DFT results

According to r2SCAN meta-GGA, Fe₃Pt₂ intermetallic [I4/mmm] has an electrons per atom (filled shells, Fe 3d) of 6.6, a band centre from the Fermi level (filled shells, Fe 3d) of -3.37 eV, an electrons per atom (filled shells, Pt 5d) of 9.0 and a band centre from the Fermi level (filled shells, Pt 5d) of -3.94 eV.

According to r2SCAN meta-GGA, the platinum indium silicide Pt₃In₂Si [Cmcm] has an electrons per atom (filled shells, Si 3p) of 2.7 and a band centre from the Fermi level (filled shells, Si 3p) of -4.69 eV.